DFT results

Within r2SCAN, an O atom (of a hydroxyl; neighbours In at 2.15 Å (which has 5 O), In at 2.22 Å (5 O), In at 2.44 Å (6 O); H at 0.967 Å; 0.97 Å from the defect) at interstitial H (charge -1; as a hydroxyl; nearest metals In at 2.5 Å, In at 2.5 Å, In at 2.6 Å, In at 2.8 Å and In at 2.8 Å) in In2O3 (amorphous) (remark: such values missed their lab check; a learned potential made the glass; it may ionize in a larger cell; metals trap two of the electrons, and in HSE06 such forms are almost never as stable as charge +1; includes a lasting rearrangement of the glass) is found to have a quadrupole coupling C_Q of ¹⁷O of -6.39 MHz and a field-gradient asymmetry η of 0.20. Within r2SCAN-D4//ωB97X-D3(BJ), gaseous Ge(SiH3)2 (name: bis(silyl)germanium) (remark: not checked against measurements) is found to have an adiabatic ionization energy of 7.71 eV, a vertical electron affinity of 1.92 eV, an adiabatic electron affinity of 2.18 eV and an anion vertical detachment energy of 2.31 eV. Within PBEsol on r2SCAN+rVV10 geometries, the 6-cation-layer unsupported (112) slab of anatase TiO2 (space group I41/amd) (HCl coverage of 1 per 29 Å² on each side) (remark: not checked against measurements; sensitive to the arrangement of H) is found to have a magnitude of the difference between its faces' vacuum levels of 0.01 eV. A pair made of zinc at a substitutional site and nitrogen at a substitutional site in silicon (charge 0, spin 1/2, about Cs symmetry, nucleus: Si with 4 Si at 2.36 to 2.37 Å, 3.85 Å from the atom with the most spin, mean of 2 alike) was studied in r2SCAN on HSE06 geometries (remark: the isotropic part lacks core polarization), where its isotropic ²⁹Si hyperfine coupling a equals -8.11 MHz and its axial ²⁹Si hyperfine coupling b (A∥ = a + 2b) equals -2.67 MHz. An O atom (neighbours Ga at 1.80 Å (which has 4 O), Zn at 1.96 Å (5 O), In at 2.14 Å (5 O)) in amorphous In-Ga-Zn oxide (In:Ga:Zn = 1:3:6) (defect-free, quenched sample 2, 1 eV broadening, energy scale calibrated to ZnO's measured peak) was studied in r2SCAN with a full core hole (remark: not checked against measurements; a learned potential made the glass), where its peak cross-section of the O K-edge absorption (1st of 3 peaks) equals 0.82 Mb, its peak cross-section of the O K-edge absorption (2nd of 3 peaks) equals 0.84 Mb and its peak cross-section of the O K-edge absorption (3rd of 3 peaks) equals 1.04 Mb. HfF4 on partially silylated alpha-cristobalite SiO2(101) with 2.4 OSiMe3 and 2.4 OH per nm² (associative (non-dissociative) adsorption at 0.61 nm⁻²) was studied in r2SCAN+rVV10 (remark: distant slab atoms move, so it may depend on the cell's size; one of several forms of this termination), where its net Bader charge on the adsorbate equals -0.08 e and its vacuum level shift on adsorption equals 0.40 eV. gaseous SiMe2Ph (name: dimethyl(phenyl)silicon) was studied in ωB97M-V without VV10//ωB97X-D3(BJ) (remark: not checked against measurements), where its mean static electronic polarizability equals 19.5 Å³. SiH2(NHtBu)2 adsorbed on Ru(0001), with a quarter layer of O in hcp hollows (2×2) (associative (non-dissociative) adsorption at 0.57 nm⁻²) was studied in r2SCAN+rVV10 (remark: at best metastable, as a reacted form is lower in r2SCAN+rVV10), where its net Bader charge on the adsorbate equals 0.20 e and its work function change on adsorption equals -0.80 eV. The reaction Mg-O + HF → Mg-F + H-O of one molecule with one Mg-O bond in amorphous phase of MgSiO3 (at one 2.02 Å bond picked for a low product, with the attacked Mg bonded to 5 O, and the leaving O to 1 Si and 2 Mg at angles of 91° and 137° to the bond) was studied in PBE0-D3(BJ) on r2SCAN+rVV10 geometries (remark: a learned potential made the glass), where its theoretical gap of the cell at Γ (before the molecule comes) equals 5.90 eV, its theoretical gap of the cell at Γ (with the molecule beside it, before it reacts) equals 5.74 eV and its theoretical gap of the cell at Γ (in the product) equals 6.46 eV. Within r2SCAN-D4//ωB97X-D3(BJ), the gas-phase oxidative addition Ru(CO)3 + N2H4 → Ru(NH2)2(CO)3 (remark: the same calculation in ωB97M-V missed its lab check on activation energies; spin-contaminated; a lower saddle may exist) is found to have an activation enthalpy at 298 K (from separated reactants, singlet path) of -54.1 kJ/mol. the gas-phase reaction MoH2Cp2 + SiH3OH → MoH(OSiH3)Cp2 + H2 (second reactant: a molecular model of a lone silanol, in its smallest model; surface modeled: silica) was studied in ωB97X-D3(BJ), where its reaction entropy at 298 K and 1 bar equals -56.8 J/(mol K) and its zero-point contribution to the reaction enthalpy equals -14.4 kJ/mol. The reaction Ge-H* + Ru(tmm)(CO)3 → Ge-Ru(CO)3(tmm·H)* (Ru(tmm)(CO)3 = tricarbonyl(trimethylenemethane)ruthenium) on Si0.5Ge0.5(100)-(2×1), with one H on each dimer atom (1.22 nm² cell, gas at 10 Pa) was studied in transition-state theory on HSE06-D3(BJ)//r2SCAN+rVV10 (remark: r2SCAN+rVV10 missed its lab check on sticking probabilities; from a constrained structure, not a true saddle; one random arrangement of the alloy; with estimated vibrations), where its Arrhenius activation energy of the reaction from the adsorbed state (250 °C) equals 1.47 eV, its log10 of the rate constant of the reaction from the adsorbed state in s⁻¹ (250 °C) equals -1.9, its log10 of the reverse rate constant in s⁻¹ (250 °C) equals -7.5 and its log10 of the reaction probability per collision (250 °C) equals -14.5. Within harmonic transition-state theory on RPBE//rev-vdW-DF2, the reaction Al(C2H5)2(CH3)* → Al(C2H5)2* + CH3* on Al-terminated Al3Ti(110) is found to have a log10 of the forward rate constant in s⁻¹ (200 °C) of 12.4, a log10 of the forward rate constant in s⁻¹ (300 °C) of 12.4, a log10 of the forward rate constant in s⁻¹ (400 °C) of 12.4, a log10 of the backward rate constant in s⁻¹ (300 °C, per site at unit coverages) of 7.8 and a log10 of the reaction probability per collision from the gas (300 °C) of -7.5. A Zn atom (bonded to 5 O; to 4 O without the defect; 2.76 Å from the defect) at interstitial H (charge +1; as a hydroxyl; nearest metals Ga at 2.3 Å, Zn at 2.6 Å, Zn at 2.8 Å, Ga at 3.3 Å and In at 3.5 Å) in low-density a-InGaZnO4 model with ρ = 5.24 g·cm⁻³ was studied in r2SCAN (remark: such values missed their lab check; a learned potential made the glass), where its quadrupole coupling C_Q of ⁶⁷Zn equals 8.6 MHz and its field-gradient asymmetry η equals 0.51. Within HSE06 (partly with r2SCAN force constants) + T-matrix and Boltzmann transport, nitrogen substituting for oxygen in rutile tin dioxide (P42/mnm) (charge 0, 1 unpaired e⁻, defect conc. 1E20/cm³) (remark: the same calculation in r2SCAN missed its lab check; leaves out scattering by the defect's spin or reorientation) is found to have a mean phonon-defect scattering rate from the mass change alone (1.5 THz) of 0.00019 ns⁻¹, a mean phonon-defect scattering rate from the mass change alone (2 THz) of 0.00056 ns⁻¹, a mean phonon-defect scattering rate from the mass change alone (3 THz) of 0.0023 ns⁻¹, a mean phonon-defect scattering rate from the mass change alone (4 THz) of 0.0088 ns⁻¹, a mean phonon-defect scattering rate from the mass change alone (6 THz) of 0.18 ns⁻¹ and a mean phonon-defect scattering rate from the mass change alone (8 THz) of 4.0 ns⁻¹. Within binary-encounter-Bethe (BEB) theory on Hartree-Fock orbitals with an ωB97M-V threshold, gaseous GeCl3(OtBu) (name: (tert-butoxy)trichlorogermane) (remark: not checked against measurements) is found to have a total electron-impact ionization cross section at 12 eV of 0.140 Å², a total electron-impact ionization cross section at 15 eV of 1.59 Å², a total electron-impact ionization cross section at 20 eV of 6.65 Å², a total electron-impact ionization cross section at 30 eV of 14.3 Å², a total electron-impact ionization cross section at 50 eV of 21.0 Å² and a total electron-impact ionization cross section at 70 eV of 22.5 Å².